rev-vdW-DF2//r²SCAN+rVV10 gives the reaction Cl* + aniline → NHPh* + HCl on β-phase Si$_{3}$N$_{4}$ (0001) facet with areal densities [Cl] = 6.0 nm⁻² and [NH] = 6.0 nm⁻² (1.50 nm² surface unit cell) (remark: r2SCAN+rVV10 missed its lab check on barriers) an activation barrier from the adsorbed state of 1.65 eV and an energy of the transition state with respect to the separated reactants of 1.29 eV.
HSE06-D3(BJ)//r²SCAN+rVV10 predicts that the reaction Al-O-H* + HfCl4 → Al-O-HfCl3* + HCl (next cycle's ligand exchange; following O-H* + AlMe3 → O-AlMe2* + CH4 and then O-AlMe2* + H2O → O-AlMe(OH)* + CH4 and then O-AlMe(OH)* + H2O → O-Al(OH)2* + CH4; the grafted Al is bonded to one O and one OH of the surface) on hydroxylated (101) surface of α-cristobalite SiO$_{2}$, 4.9 OH nm⁻², all single silanols (surface cell area 1.63 nm²) (remark: r2SCAN+rVV10 missed its lab check on barriers) has an activation energy from the adsorbed state of 1.12 eV, an E$_{TS}$ − E(separated reactants) of -0.71 eV, an E$_{b}$,rev referenced to the adsorbed products of 0.02 eV and an energetic span δE, max(E$_{j}$ − E$_{i}$) with state j after state i, desorption included of 1.36 eV.
ωB97M-V//r²SCAN+rVV10 gives the reaction NH3(g) → NH2* + H* (dissociative adsorption; NH2 goes to the Si atom and H to the C atom) at two bonded surface atoms (bare Si and bare C) on otherwise H-saturated 4H-SiC(11$\bar{2}$0) (surface cell area 1.07 nm²) (remark: r2SCAN+rVV10 missed its lab check on barriers) an activation energy from the adsorbed state of 0.64 eV, an E$_{TS}$ − E(separated reactants) of -0.95 eV and a backward reaction barrier of 2.62 eV.
RPBE//r²SCAN+rVV10 predicts that the reaction SiH2Cl2(g) → SiHCl2* + H* (dissociative adsorption) at the two atoms of one dimer (bare Si and bare Si) on clean Si(001)-2×1 with a single As atom immediately beneath the site (surface cell area 2.36 nm²) (remark: r2SCAN+rVV10 missed its lab check on barriers) has an activation energy from the adsorbed state of 0.34 eV, an E$_{TS}$ − E(separated reactants) of 0.50 eV, a backward reaction barrier of 1.90 eV and an overall energy barrier (largest rise from any state to a later one) of 0.50 eV.
optB88-vdW//r²SCAN+rVV10 gives the reaction RuCp2 → Ru(C5H5)* + C5H5* (RuCp2 = bis(cyclopentadienyl)ruthenium) on a-HfO$_{2}$ (6.7 OH/nm²) (1.19 nm² surface unit cell) (remark: r2SCAN+rVV10 missed its lab check on barriers; a higher saddle may lie on the way; a lower path may exist; crowded by its periodic images; one patch of a glass that a learned potential made; the saddle covers only part of the step; the saddle may be that of another motion) an activation barrier from the adsorbed state of 2.66 eV and an energy of the transition state with respect to the separated reactants of 1.53 eV.
HSE06-D3(BJ)//r²SCAN+rVV10 predicts that the reaction CH3(g) + H* → CH4(g) (abstraction by a radical) at a surface C atom on H-covered diamond(111) (surface cell area 0.88 nm²) (remark: r2SCAN+rVV10 missed its lab check on barriers) has an activation energy from the adsorbed state of 0.38 eV, an E$_{TS}$ − E(separated reactants) of 0.25 eV, an E$_{b}$,rev referenced to the adsorbed products of 0.70 eV and an energetic span δE, max(E$_{j}$ − E$_{i}$) with state j after state i, desorption included of 0.38 eV.
HSE06-D3(BJ)//r²SCAN+rVV10 predicts that the etch step (*Ge)(*GeH)(*Si)Si(OH) + HF(g) → (*GeH)(*Si)SiF(OH) + *GeH (HF breaking the Si-Ge back bond) on (100) surface of Si$_{0.5}$Ge$_{0.5}$ whose dimers each carry OH on silicon and H on germanium, on alternate sides of the row (attack on the 2.39 Å bond of Si, initial distances to O, Si, Ge and Ge of 1.66, 2.36, 2.39 and 2.47 Å respectively, 1.22 nm² slab cell) (remark: r2SCAN+rVV10 missed its lab check on barriers; one random arrangement of the alloy) has an activation energy from the adsorbed state of 1.89 eV, an energy of the transition state with respect to the infinitely separated reactants of 1.23 eV and a ΔE‡_rev of 1.80 eV.
HSE06-D3(BJ)//r²SCAN+rVV10 predicts that the reaction SiHCl2* → SiCl2* + H* (decomposition of an adsorbed fragment; the group's H moves to a surface Si atom that is three or more bonds from its site, and its Si atom bonds to a surface Si atom that is two bonds from its site) at the two atoms of one dimer (Si-SiHCl2 and Si-H) on otherwise clean Si(001)-(2×1) surface (surface cell area 2.36 nm²) (remark: r2SCAN+rVV10 missed its lab check on barriers; a lower path may exist) has an E$_{act}$, measured from the start of the reaction coordinate of 1.58 eV, a backward reaction barrier of 2.46 eV and an overall energy barrier (largest rise from any state to a later one) of 1.58 eV.
optB88-vdW//r²SCAN+rVV10 predicts that the reaction O-H* + Mo(NMe2)4 → O-Mo(NMe2)3* + HNMe2 (Mo(NMe2)4 = tetrakis(dimethylamido)molybdenum) on model of the native oxide film on cobalt, wurtzite CoO(0001) with bridging OH at a surface density of 5.7 nm⁻² (1.40 nm² surface unit cell) (remark: r2SCAN+rVV10 missed its lab check on barriers; a spin crossing wasn't calculated; an electron probably moves on adsorption; includes a rearrangement of the surface; its electronic state is in doubt; this method nearly closes the oxide's gap) has an activation barrier from the adsorbed state of 0.96 eV.
RPBE//r²SCAN+rVV10 predicts that the etch step *ZrF4 + *O + HF(g) + H2O(g) → *ZrF4-F + *O-H + H2O(g) (HF splitting its H-F bond over ZrF4 and O, with H2O as the proton's relay) on fluorinated monoclinic ZrO2(-111), with 18.0 F per nm² (at a site with one Zr that starts bonded to O at 1.97, O at 1.99, O at 2.24, F at 2.02, F at 2.07, F at 2.16 and F at 2.36 Å, 1.33 nm² cell) (remark: not checked against measurements; a barrierless path may exist; a better way to the gas may need less; a higher saddle may lie on the way; no saddle was found; the surface is metastable, as it has a lower form) has an activation energy barrier with the start of the path taken as zero of 1.93 eV.
rev-vdW-DF2//r²SCAN+rVV10 gives the etch step COF2(g) → COF (on 1 O and 1 Zn) + F (on 2 Zn) (COF2 breaking its C-F bond) on pristine (10$\bar{1}$0) facet of hexagonal wurtzite ZnO (1.34 nm² supercell) (remark: not checked against measurements; the path starts from an adduct; the saddle covers only a later part of the step) an activation energy from the adsorbed state of 0.16 eV and an energy of the transition state with respect to the infinitely separated reactants of -1.04 eV.
r²SCAN+rVV10 predicts that the reaction Ge-H* + SiH4 → Ge-SiH3* + H2 on Ge(100)-(2×1):H with one H per dimer atom (1.28 nm² surface unit cell) (remark: this method missed its lab check on barriers; other bonds change too) has an activation barrier from the adsorbed state of 1.82 eV and an energy of the transition state with respect to the separated reactants of 1.61 eV.